compound, space group, theory, result
scandium(II) oxide (ScO), Pmmn, r2SCAN, plasma energy 2.3 eV; root mean square Fermi speed 0.37 ×10⁶ m/s; coupling weighted logarithmic mean phonon energy 33 meV; coupling weighted root mean square phonon energy 40 meV; lambda times mean square phonon energy 330 meV²; phonon energy below which half of lambda lies 34 meV
LaZnSn, P63/mmc, r2SCAN, plasma energy (a) 1.7 eV; plasma energy (c) 1.2 eV
ditantalum silicide (Ta₂Si), I4/mcm, PBEsol + spin-orbit coupling, plasma energy 2.8 eV; root mean square Fermi speed 0.37 ×10⁶ m/s; coupling weighted logarithmic mean phonon energy 16 meV; coupling weighted root mean square phonon energy 20 meV; lambda times mean square phonon energy 99 meV²; phonon energy below which half of lambda lies 15 meV
PdTeI, P4₂/mmc, r2SCAN, plasma energy (a) 1.1 eV; plasma energy (c) 6.7 eV
InIr₂Sc, P4/mmm, PBEsol + spin-orbit coupling, plasma energy 2.9 eV; root mean square Fermi speed 0.53 ×10⁶ m/s; coupling weighted logarithmic mean phonon energy 13 meV; coupling weighted root mean square phonon energy 17 meV; lambda times mean square phonon energy 28 meV²; phonon energy below which half of lambda lies 13 meV
Al₂Au₂Tb, P4/nmm, r2SCAN, plasma energy 5.6 eV; root mean square Fermi speed 0.75 ×10⁶ m/s; states of both spins at Fermi level 0.41 per eV per atom; electron phonon coupling lambda 0.46; transport electron phonon coupling 0.50; phonon energy below which half of the transport coupling lies 9.3 meV
Ba2CuAu, Pmc21, PBEsol + spin-orbit coupling, plasma energy (a) 2.4 eV; plasma energy (b) 2.3 eV; plasma energy (c) 1.9 eV
Al₃Au₄, I4/mmm, r2SCAN, plasma energy 4.8 eV; root mean square Fermi speed 1.05 ×10⁶ m/s; coupling weighted logarithmic mean phonon energy 7.1 meV; coupling weighted root mean square phonon energy 14 meV; lambda times mean square phonon energy 66 meV²; phonon energy below which half of lambda lies 5.4 meV
Al₃Ir, P6₃/mmc, r2SCAN, plasma energy (a) 3.3 eV; plasma energy (c) 3.6 eV
InZn₇La₂, P4̄m2, r2SCAN, plasma energy 4.6 eV; root mean square Fermi speed 0.52 ×10⁶ m/s; states of both spins at Fermi level 0.61 per eV per atom; electron phonon coupling lambda 0.67; transport electron phonon coupling 0.72; phonon energy below which half of the transport coupling lies 10 meV
AgCu₄Zr, F4̄3m, r2SCAN, plasma energy 4.2 eV; root mean square Fermi speed 0.38 ×10⁶ m/s; coupling weighted logarithmic mean phonon energy 16 meV; coupling weighted root mean square phonon energy 18 meV; lambda times mean square phonon energy 160 meV²; phonon energy below which half of lambda lies 16 meV
TiAsTe, Immm, r2SCAN, plasma energy 1.6 eV; root mean square Fermi speed 0.43 ×10⁶ m/s; coupling weighted logarithmic mean phonon energy 18 meV; coupling weighted root mean square phonon energy 23 meV; lambda times mean square phonon energy 58 meV²; phonon energy below which half of lambda lies 20 meV
Pt₂Te, P6₃/mmc, PBEsol + spin-orbit coupling, plasma energy 5.4 eV; root mean square Fermi speed 0.61 ×10⁶ m/s; states of both spins at Fermi level 0.56 per eV per atom; electron phonon coupling lambda 0.45; transport electron phonon coupling 0.46; phonon energy below which half of the transport coupling lies 11 meV
In₂Ni, Fm3̄m, r2SCAN, plasma energy 7.8 eV; root mean square Fermi speed 1.02 ×10⁶ m/s; states of both spins at Fermi level 0.43 per eV per atom; electron phonon coupling lambda 0.27; transport electron phonon coupling 0.25; phonon energy below which half of the transport coupling lies 14 meV
Pt₂Te₃, R3̄m, r2SCAN, plasma energy 3.2 eV; root mean square Fermi speed 0.60 ×10⁶ m/s; coupling weighted logarithmic mean phonon energy 10 meV; coupling weighted root mean square phonon energy 13 meV; lambda times mean square phonon energy 45 meV²; phonon energy below which half of lambda lies 11 meV
Al₆PdRu₅, Immm, r2SCAN, plasma energy 5.1 eV; root mean square Fermi speed 0.45 ×10⁶ m/s; states of both spins at Fermi level 0.64 per eV per atom; electron phonon coupling lambda 0.28; transport electron phonon coupling 0.30; phonon energy below which half of the transport coupling lies 21 meV